{"compound": "TaVO5", "space_group": "I4mm", "system": "at 4 GPa", "method": "PBE", "lattice parameter a [Å]": 5.101, "cell length c [Å]": 9.010, "calculated density [g cm⁻³]": 4.419, "mean nearest-neighbour (NN) spacing [Å]": 1.792, "distance from tantalum to the closest atom in its first coordination shell [Å]": 1.864, "distance from Ta to its farthest first-shell neighbor [Å]": 1.919}
{"compound": "hexagonal SnSSe", "space_group": "#186", "system": "ε_biax = +0.75% in the (0001) plane", "method": "PBE+D3(BJ)", "lattice parameter a [Å]": 3.779, "cell length c [Å]": 11.85, "calculated density [g cm⁻³]": 5.208, "mean nearest-neighbour (NN) spacing [Å]": 2.651, "distance from sulfur to the closest atom in its first coordination shell [Å]": 2.624, "distance from S to its farthest first-shell neighbor [Å]": 2.624}
{"compound": "CuPt-ordered In₀.₅Ga₀.₅Sb", "method": "PBEsol", "lattice parameter a [Å]": 4.468, "cell length c [Å]": 21.94, "calculated density [g cm⁻³]": 5.623, "mean nearest-neighbour (NN) spacing [Å]": 2.695, "distance from antimony to the closest atom in its first coordination shell [Å]": 2.647, "distance from Sb to its farthest first-shell neighbor [Å]": 2.818}
{"compound": "monoclinic InAl₂N₃", "space_group": "#9", "system": "ε_biax = -2.25% in the (001) plane", "method": "PBEsol", "lattice parameter a [Å]": 9.519, "unit-cell parameter b [Å]": 5.512, "cell length c [Å]": 6.130, "calculated density [g cm⁻³]": 5.049, "mean nearest-neighbour (NN) spacing [Å]": 1.905, "distance from indium to the closest atom in its first coordination shell [Å]": 2.109}